Computed values

With HSE06, we obtain for an O vacancy with added H near the interface of Al2O3 on cation-terminated In0.5Ga0.5As(001) (0.1 Å into the In0.5Ga0.5As from interface 1, the upper cation-terminated (001) face of In0.5Ga0.5As against Al2O3) (remark: one site in one model; one charge is only metastable; the passivant doesn't stay bonded at the defect; this method missed its lab check) a thermodynamic charge transition level ε(+1/0) referenced to the In0.5Ga0.5As valence band maximum of 1.20 eV, a thermodynamic charge transition level ε(+1/-1) referenced to the In0.5Ga0.5As valence band maximum of 1.09 eV and a thermodynamic charge transition level ε(0/-1) referenced to the In0.5Ga0.5As valence band maximum of 0.99 eV.